[optB88-vdW] Mo3W5 in Pmm2, neutral W on the Mo site (next to 4 Mo and 4 W), W-rich limit, 32-atom supercell (remark: doubtful: it includes the strain energy of another functional's geometry): formation energy = -0.01 eV
[DFT-LDA] Hg4SSe3 in Pmn21, P incorporated on the Se sublattice (site 2 of 2), 1-in-12 replacement (remark: doubtful: it includes the strain energy of another functional's geometry): energy of substitution = 1.17 eV
[GGA-PBEsol] GaMg3 in R-3m: electronic DOS in a window of about ±0.4 eV centered on the Fermi energy = 0.374 states/eV per atom
[r²SCAN] ZnPd6Co in P4/mmm, neutral interstitial H atom, pure-element reservoirs, 32-atom supercell: formation energy = -0.06 eV